Formula & Symmetry & System & Theory & Result \\
\hline
θ-Al$_2$O$_3$ & #12 & Al vacancy defect, net charge -1, electron spin 1, Al position with 4 × O at d$_{avg}$ = 1.77 Å, defect symmetry ≈ C2h & r2SCAN on HSE06 geometries & integrated spin density summed over all Al sites -0.03 electrons; integrated spin density summed over all O sites 2.03 electrons \\
w-AlN & - & vacancy-H pair (Vac$_{N}$–H$_{i}$), -1 charge state, S = 1/2, symmetry close to C1 & r2SCAN on HSE06 geometries & integrated spin density summed over all Al sites 0.68 electrons; integrated spin density summed over all H sites 0.04 electrons; integrated spin density summed over all N sites 0.28 electrons \\